Simulation summary

## Cu(001) on Y2O3(110) (bixbyite structure)
r2SCAN+rVV10 results
remark: this method failed a lab check: a work of adhesion's change between two substrates
interfacial cleavage energy: 1.23 J m-2
work of adhesion W<sub>ad</sub> (at most 2γ_metal): 1.23 J m-2
Young's contact angle: 113 deg

## palladium(111) on a SrO-terminated strontium titanate (001) (cubic perovskite type) substrate
r2SCAN+rVV10 results
remark: this method failed a lab check: a work of adhesion's change between two substrates
interfacial cleavage energy: 1.03 J m-2
work of adhesion W<sub>ad</sub> (at most 2γ_metal): 1.03 J m-2
Young's contact angle: 117 deg

## cubic VRh<sub>3</sub>(110)/orthorhombic sodium pentasulfide (011) stack
r2SCAN+rVV10 results
remark: this method failed a lab check: work of separation
work of separation (WoS): 3.32 J m-2

## hexagonal Al<sub>5</sub>C<sub>3</sub>N(0001)/hexagonal molybdenum diselenide (0001) stack
r2SCAN+rVV10 results
work of separation (WoS): 0.582 J m-2
minimum interfacial distance: 2.82 Å
interface dipole Δ: -0.150 eV

## hexagonal molybdenum phosphide (10-11)/hexagonal tantalum diboride (10-11) stack, lattice match 2
r2SCAN+rVV10 results
work of separation (WoS): 4.60 J m-2
minimum interfacial distance: 2.34 Å
work function of the film minus that of the substrate: 0.197 eV

## orthorhombic RbO(001)/cubic germanium(110) stack, lattice match 3
r2SCAN+rVV10 results
work of separation (WoS): 0.460 J m-2
minimum interfacial distance: 3.59 Å
interface dipole Δ: -3.22 eV

## tetragonal AlInP<sub>2</sub>(100) [zincblende (110)]/hexagonal potassium arsenide (0001) stack
r2SCAN+rVV10 results
work of separation (WoS): 0.637 J m-2
minimum interfacial distance: 2.67 Å
interface dipole Δ: 2.30 eV

## cubic protactinium nitride (111)/hexagonal tantalum diboride (0001) stack
r2SCAN+rVV10 results
work of separation (WoS): 4.74 J m-2
minimum interfacial distance: 2.45 Å
work function of the film minus that of the substrate: -3.01 eV